Computed values

With PBEsol, we obtain for a (010)-oriented surface of monoclinic CaMg5Sn6 intermetallic [C2/m] (14.3 Å thick) an electronic density of states near the Fermi level (within about 0.2 eV) of 0.453 states/eV per atom. Calculations on Ta6PdPt [Pm-3] with PBEsol+DMFT yield a largest long-lived d-shell local moment in the paramagnetic state of 0.020 μB, a largest instantaneous d-shell moment m_inst of 0.888 μB and a quasiparticle mass enhancement of 1.004. Calculations on the (101) surface of Nb4WGe3 [I4/mcm] (11.4 Å film) with LDA (remark: doubtful: it includes the strain energy of another functional's geometry) yield a surface energy γ of 2.31 J m-2. Calculations on a neutral In vacancy (site 2 of 3) in Sc2In3Ga3N8 [Cm] (32-atom cell, from the pure elements) with HSE06 (remark: doubtful: it includes the strain energy of another functional's geometry) yield a formation enthalpy of 6.11 eV. With r2SCAN+SOC, we obtain for a (110)-oriented surface of tetragonal MnAgAl2 intermetallic [P4/mmm] (3.9 Å thick) a surface energy γ of 1.35 J m-2. With SevenNet-0 (machine-learned potential), we obtain for the (110) surface of Ge3C2 [Imm2] (4.9 Å film) a surface energy γ of 1.11 J m-2. Calculations on an antimony atom occupying a bismuth lattice site in tetragonal Ga3Bi intermetallic [P4mm] (substituted fraction x = 1/8) with r2SCAN yield a unit-cell parameter a of 3.997 Å, a c of 5.635 Å, a doped-site bond distance d_avg, averaged over the 8 nearest neighbours of 3.005 Å and a relative variation of the volume per atom of -0.369 %. Calculations on infinite-layer CuCaO2 with PET-OMAD-S (machine-learned potential) yield a V/N of 11.5 Å^3/atom.